Simulation summary

Within r2SCAN+rVV10, a free-standing HfO2 slab (parent phase: antipolar orthorhombic Pbca, orientation: (011), cation layers: 8) (indexed on a 10.0 × 5.2 × 5.0 Å cell, with 3 H2O taken up on each face per 72 Å² cell) (remark: not checked against measurements) is found to have a mean QTAIM charge of the cations in cation plane 1 from the surface (top and bottom averaged) of 2.64 e, a mean QTAIM charge of the cations in cation plane 2 from the surface (top and bottom averaged) of 2.66 e, a mean QTAIM charge of the cations in cation plane 3 from the surface (top and bottom averaged) of 2.66 e and a mean QTAIM charge of the cations in cation plane 4 from the surface (top and bottom averaged) of 2.66 e.
a free-standing (110) film of 8 cation layers cut from polar orthorhombic (Pca21) Hf0.5Zr0.5O2 (polar axis c, Hf and Zr in alternate planes, with 1 NH3 taken up on each face per 37 Å² cell) was studied in r2SCAN+rVV10 (remark: not checked against measurements), where its mean QTAIM charge of the cations in cation plane 1 from the surface (top and bottom averaged) equals 2.62 e, its mean QTAIM charge of the cations in cation plane 2 from the surface (top and bottom averaged) equals 2.66 e, its mean QTAIM charge of the cations in cation plane 3 from the surface (top and bottom averaged) equals 2.67 e and its mean QTAIM charge of the cations in cation plane 4 from the surface (top and bottom averaged) equals 2.67 e.
a free-standing (001) slab of polar orthorhombic (Pca21) ZrO2 with 2 cation layers (polar axis c, with 1 × (OH⁻ added on the positive face and H⁺ added on the negative face) per 27 Å² cell) was studied in r2SCAN+rVV10 (remark: not checked against measurements; it may have no barrier to the lower form; only metastable), where its layer-averaged cation Bader charge (cation layer 1, numbered from the positive face of the polarisation) equals 2.63 e and its layer-averaged cation Bader charge (cation layer 2, numbered from the positive face of the polarisation) equals 2.63 e.